Calculations on the reaction Ru(tmm)* → Ru(CH2C(CH)CH2)* + H* on Ru(0001) precovered with 11.8 O per nm² (1.02 nm² cell, tmm: trimethylenemethane) with RPBE//rev-vdW-DF2 (remark: the layer rearranges into a higher form than its reference, and a lower one may exist) yield an activation barrier from the adsorbed reactant of 1.95 eV and a reverse activation barrier from the separately adsorbed products of 0.52 eV.
With RPBE//rev-vdW-DF2, we obtain for the reaction CH4* → CH3* + H* on Pt(111) (remark: the reactant is unbound in this method, so this means little) an activation barrier from the adsorbed reactant of 0.98 eV.
Calculations on the reaction Mo(OH)Cl4* → MoCl4* + OH* on Mo(110) with RPBE//rev-vdW-DF2 yield an activation barrier from the adsorbed reactant of 0.30 eV.
With rev-vdW-DF2, we obtain for the reaction Ru(CH3C(CH2)C(CH2)CH2)(CO)3* → Ru(CO)3* + CH3C(CH2)C(CH2)CH2* on Ru/Si-terminated CsCl-type RuSi(110) (remark: this method missed its lab check) an activation barrier from the adsorbed reactant of 0.81 eV.
With r2SCAN+rVV10//rev-vdW-DF2, we obtain for CHNH* → HCN* + H* on Ni/Si-terminated NiSi(111) (remark: the same calculation in rev-vdW-DF2 missed its lab check) an activation barrier from the adsorbed reactant of 1.57 eV.
Calculations on the reaction Ni(CH3NC(CH3)NCH2)(Me-amd)* → Ni(Me-amd)* + CH3NC(CH3)NCH2* on Ni-terminated δ-Ni2Si(100) (axes b < a < c) (Me-amd: N,N'-dimethylacetamidinate) with r2SCAN+rVV10//rev-vdW-DF2 (remark: the same calculation in rev-vdW-DF2 missed its lab check) yield an activation barrier from the adsorbed reactant of 0.45 eV.
Calculations on F atom transfer from adsorbed AlFI to the Al-terminated Al3Ti(110) surface, leaving AlI* with rev-vdW-DF2 (remark: this method missed its lab check) yield an activation barrier from the adsorbed reactant of 0.57 eV.
Calculations on F loss from adsorbed MoF3 to give MoF2* and F* on β-Mo2N(001) with Mo/N termination with r2SCAN+rVV10//rev-vdW-DF2 (remark: the same calculation in rev-vdW-DF2 missed its lab check) yield an activation barrier from the adsorbed reactant of 0.56 eV.